Task: estimate the r²SCAN result for La2NiPdC (space group P4/mmm).
Answer: average Bader volume of La 21.9 Å³, average Bader volume of Ni 17.0 Å³, average Bader volume of Pd 28.5 Å³ and average Bader volume of C 13.2 Å³

Task: estimate the r²SCAN result for Ga1 Ge1 La1 Ni2 (space group P4/nmm, No. 129).
Answer: average Bader volume of La 20.6 Å³, average Bader volume of Ni 15.2 Å³, average Bader volume of Ga 16.5 Å³ and average Bader volume of Ge 18.3 Å³

Task: estimate the r²SCAN result for Mg1 O3 Zr1 (space group Pnma, No. 62).
Answer: average Bader volume of Mg 5.2 Å³, average Bader volume of Zr 9.9 Å³ and average Bader volume of O 14.1 Å³

Q: What does r²SCAN give for Eu6PoO12 (space group R-3)?
A: The average Bader volume of Eu is 15.3 Å³, the average Bader volume of Po is 12.2 Å³ and the average Bader volume of O is 14.7 Å³.

Task: estimate the r²SCAN result for Pt2Cu3Zn3 (space group Pmmm).
Answer: average Bader volume of Pt 18.8 Å³, average Bader volume of Cu 11.5 Å³ and average Bader volume of Zn 11.0 Å³

Q: What does r²SCAN give for CuTi4N2S (space group P-6m2)?
A: The average Bader volume of Cu is 19.9 Å³, the average Bader volume of Ti is 9.2 Å³, the average Bader volume of N is 11.6 Å³ and the average Bader volume of S is 17.9 Å³.

Q: What does r²SCAN give for Y6RhCu5 (space group Cmmm)?
A: The average Bader volume of Y is 16.3 Å³, the average Bader volume of Rh is 29.0 Å³ and the average Bader volume of Cu is 24.1 Å³.

Task: estimate the r2SCAN+U+rVV10 result for Ca1 Cl6 Ti1 Tl1 (space group C2/c, No. 15).
Answer: average Bader volume of Tl 32.4 Å³, average Bader volume of Ca 13.2 Å³, average Bader volume of Ti 9.6 Å³ and average Bader volume of Cl 33.4 Å³

Task: estimate the r²SCAN result for Bi1 O3 Rb3 (space group P213, No. 198).
Answer: average Bader volume of Rb 27.0 Å³, average Bader volume of Bi 31.0 Å³ and average Bader volume of O 19.2 Å³

Q: What does r²SCAN give for Ni1 Pt15 Zn4 (space group P4/mmm, No. 123)?
A: The average Bader volume of Ni is 9.9 Å³, the average Bader volume of Pt is 16.3 Å³ and the average Bader volume of Zn is 9.7 Å³.

Task: estimate the r2SCAN+rVV10 result for Rb2BeSnTe4 (space group Fddd).
Answer: average Bader volume of Rb 32.1 Å³, average Bader volume of Be 3.5 Å³, average Bader volume of Sn 24.7 Å³ and average Bader volume of Te 52.2 Å³

Task: estimate the r²SCAN result for Fe4 Hf5 Mn1 (space group P4/mmm, No. 123).
Answer: average Bader volume of Hf 14.3 Å³, average Bader volume of Mn 17.7 Å³ and average Bader volume of Fe 17.1 Å³

Q: What does r²SCAN give for C2 Fe1 Nb4 S4 (space group P2/m, No. 10)?
A: The average Bader volume of Fe is 10.3 Å³, the average Bader volume of Nb is 11.7 Å³, the average Bader volume of C is 11.9 Å³ and the average Bader volume of S is 20.9 Å³.

Q: What does r²SCAN give for As1 S3 Y4 (space group I4/mmm, No. 139)?
A: The average Bader volume of Y is 15.4 Å³, the average Bader volume of As is 31.8 Å³ and the average Bader volume of S is 27.6 Å³.

Q: What does r²SCAN give for Na5 O10 P3 (space group C2/c, No. 15)?
A: The average Bader volume of Na is 8.9 Å³, the average Bader volume of P is 2.9 Å³ and the average Bader volume of O is 17.9 Å³.

Q: What does r²SCAN give for Co2 In2 Pd1 Sc5 (space group P4/mbm, No. 127)?
A: The average Bader volume of Sc is 12.0 Å³, the average Bader volume of Co is 21.5 Å³, the average Bader volume of Pd is 29.0 Å³ and the average Bader volume of In is 29.7 Å³.

Task: estimate the r²SCAN result for F6 Hg1 K2 Zn1 (space group Fm-3m, No. 225).
Answer: average Bader volume of K 20.1 Å³, average Bader volume of Hg 17.2 Å³, average Bader volume of Zn 8.2 Å³ and average Bader volume of F 15.1 Å³

Task: estimate the r²SCAN result for C1 Li1 Pa1 S1 (space group R-3m, No. 166).
Answer: average Bader volume of Li 3.4 Å³, average Bader volume of Pa 18.5 Å³, average Bader volume of C 14.7 Å³ and average Bader volume of S 30.8 Å³

Q: What does r²SCAN give for SiO2 (space group Cmce)?
A: The average Bader volume of Si is 2.7 Å³ and the average Bader volume of O is 18.6 Å³.

Q: What does r2SCAN+rVV10 give for Br6 Ir1 K3 (space group P21/c, No. 14)?
A: The average Bader volume of K is 21.6 Å³, the average Bader volume of Ir is 16.5 Å³ and the average Bader volume of Br is 38.4 Å³.

Q: What does r²SCAN give for Cu6 Ga1 Sn1 (space group Pmm2, No. 25)?
A: The average Bader volume of Cu is 12.3 Å³, the average Bader volume of Ga is 13.4 Å³ and the average Bader volume of Sn is 17.3 Å³.

Task: estimate the r2SCAN+rVV10 result for C15H18N4O2 (space group P-1, No. 2).
Answer: average Bader volume of C 9.9 Å³, average Bader volume of H 5.5 Å³, average Bader volume of O 17.4 Å³ and average Bader volume of N 13.6 Å³

Q: What does r²SCAN give for Pd4TlSb2As (space group Imm2)?
A: The average Bader volume of Pd is 18.2 Å³, the average Bader volume of Tl is 23.3 Å³, the average Bader volume of Sb is 22.2 Å³ and the average Bader volume of As is 18.2 Å³.

Q: What does r2SCAN+rVV10 give for Na3 Se4 U1 (space group Cmmm, No. 65)?
A: The average Bader volume of Na is 9.5 Å³, the average Bader volume of U is 19.9 Å³ and the average Bader volume of Se is 38.3 Å³.

Task: estimate the r2SCAN+U result for F5 S1 V1 Zn1 (space group P-1, No. 2).
Answer: average Bader volume of Zn 10.8 Å³, average Bader volume of V 7.1 Å³, average Bader volume of S 30.8 Å³ and average Bader volume of F 14.7 Å³

Q: What does r²SCAN give for Zr2Nb4Al3C3 (space group C2/c)?
A: The average Bader volume of Zr is 14.9 Å³, the average Bader volume of Nb is 14.8 Å³, the average Bader volume of Al is 19.6 Å³ and the average Bader volume of C is 11.9 Å³.

Task: estimate the r²SCAN result for Li1 O6 Ta1 Te1 (space group R3, No. 146).
Answer: average Bader volume of Li 3.0 Å³, average Bader volume of Ta 9.0 Å³, average Bader volume of Te 8.2 Å³ and average Bader volume of O 13.6 Å³

Task: estimate the r²SCAN result for Ag1 Ga3 Sr4 (space group Pmm2, No. 25).
Answer: average Bader volume of Sr 23.7 Å³, average Bader volume of Ag 39.4 Å³ and average Bader volume of Ga 38.9 Å³

Task: estimate the r2SCAN+U+rVV10 result for Cl6 K3 Na1 V1 (space group R-3c, No. 167).
Answer: average Bader volume of K 20.4 Å³, average Bader volume of Na 9.5 Å³, average Bader volume of V 11.3 Å³ and average Bader volume of Cl 32.3 Å³

Task: estimate the r²SCAN result for SrPdRuO6 (space group P312).
Answer: average Bader volume of Sr 17.7 Å³, average Bader volume of Pd 10.9 Å³, average Bader volume of Ru 9.5 Å³ and average Bader volume of O 14.3 Å³

Task: estimate the r²SCAN result for Ba1 Ga2 Ge1 S6 (space group P1, No. 1).
Answer: average Bader volume of Ba 28.7 Å³, average Bader volume of Ga 12.3 Å³, average Bader volume of Ge 12.7 Å³ and average Bader volume of S 28.4 Å³

Task: estimate the r²SCAN result for TiPt4In (space group Cmcm).
Answer: average Bader volume of Ti 9.1 Å³, average Bader volume of Pt 18.7 Å³ and average Bader volume of In 17.0 Å³